Calculated properties

formula & space group & system & method & remark & result \\
\hline
zircon-type lutetium vanadate & - & +1.6% biaxial strain in the (001) plane & SevenNet-0+D3(BJ) (machine-learned potential) & - & energy relative to the unstrained cell 4.954 meV/atom; mean in-plane stress, positive in tension 3.756 GPa \\
monoclinic In$_3$Al$_3$P$_5$Bi & Cm & - & hybrid DFT (HSE06) & - & mean distance from the Bi site to its 4 nearest neighbours 2.686 Å \\
SnGeCO6 & P312 & - & revPBE0 & - & theoretical smallest direct gap 3.722 eV \\
Cd2Pb2STe3 & P3m1 & - & r²SCAN+SOC & - & energy of formation -0.43 eV/atom \\
orthorhombic Zr$_2$V$_2$CN$_3$ & Cmmm & - & PET-OMat-S (machine-learned potential) & - & energy of formation -1.18 eV/atom \\
Ag4Zn2Si2Se3S5 & P1 & +1.5% uniaxial strain along [100] & DFT (r2SCAN) & - & longest distance from Ag to its first shell of neighbours 2.760 Å; mean transverse strain -0.502 % \\
orthorhombic gallium orthoarsenate & Cmmm & on the lattice of AlAsO4 & hybrid DFT (HSE06) & - & theoretical smallest direct gap 3.577 eV \\
Hg3ZnSTe3 & R3m & - & evGW0@r²SCAN & - & theoretical band gap 0.42 eV \\
orthorhombic Cs$_2$K$_3$NaH$_4$Br$_2$ & Amm2 & - & DFT (r2SCAN) & - & lowest optical phonon at the zone centre (negative if imaginary) 35.10 cm⁻¹; mean electronic relative permittivity 2.399; long-wavelength refractive index (mean over directions) 1.549 \\
monoclinic InAl$_6$Sb$_3$As$_4$ & C2/m & - & SOGGA & - & density of states within about 0.4 eV of the Fermi level 0.357 states/eV per atom \\
rhombohedral Ga$_5$N$_2$P$_3$ & R3m & - & DFT (r2SCAN) & - & energy of formation -0.32 eV/atom \\
trigonal Hg$_3$Zn$_5$S$_5$Se$_3$ & P3m1 & -1.2% biaxial strain in the (0001) plane & PET-OMAD-S (machine-learned potential) & - & energy relative to the unstrained cell 2.199 meV/atom; mean in-plane stress, positive in tension -1.314 GPa \\
ZrPdIn2 & P4/mmm & - & PBEsol+SOC & - & volume 19.2 Å³/atom \\
orthorhombic ruthenium monosilicide & Pnma & - & r²SCAN-L & - & volume 13.6 Å³/atom \\
HfAuLi2 & F-43m & on the lattice of HfAuZn2 & DFT (LDA) & - & theoretical band gap 0.00 eV \\
orthorhombic Li$_2$MgCdBiSb & Pmm2 & - & AM05 & doubtful: the gap is so narrow that the bands may be inverted & hole mass (harmonic mean over directions) 0.065 m_e \\